| Formula | Symmetry | System | Theory | Remark | Result |
|---|---|---|---|---|---|
| NbVO5 | P4/nmm, #129 | (100) face, 10.2 Å film | PBEsol+U | - | electron affinity 5.18 eV |
| Sr5Ga2Bi | Fmmm | Al substituting for Ga, 1 in 8 | rev-vdW-DF2 | doubtful: it includes the strain energy of another functional's geometry | substitution energy 0.50 eV |
| WMo4Si3 | I4/mcm, #140 | (101) face, 10.9 Å film | r2SCAN+SOC | - | work function 4.48 eV |
| AcFBrI | - | neutral point defect I_Br in a sheet, 36-atom cell | HSE06 | doubtful | electron affinity 2.70 eV |
| YLuCu2C2 | Fmmm | - | LDA+SOC | doubtful: it includes the strain energy of another functional's geometry | formation energy -0.19 eV/atom |
| Co3PdNi6 | P21/m, #11 | (010) face, 3.5 Å film | HSE06 | - | density of states within about 0.2 eV of the Fermi level 0.248 states/eV per atom; spin polarisation near the Fermi level 6.06 %; largest spin moment on one atom 2.283 μB |
| Rb8SeSTe2 | P2/m | - | MACE-MPA-0+D3(BJ) (machine-learned potential) | - | shear modulus (Hill average) 6.10 GPa; Young's modulus (Hill average) 16.08 GPa; highest zone-centre vibration of the computed cell 142.8 cm⁻¹; energy of mixing from Rb4SeTe and Rb4STe in the R-3m structure 1.427 meV/atom; Poisson's ratio (Hill average) 0.318; longitudinal speed of sound in a polycrystal 2.665 km/s |
| Sc4GaGeC2 | P-6m2, #187 | (11-20) face, 8.2 Å film | BEEF-vdW | doubtful | density of states within about 0.2 eV of the Fermi level 0.387 states/eV per atom |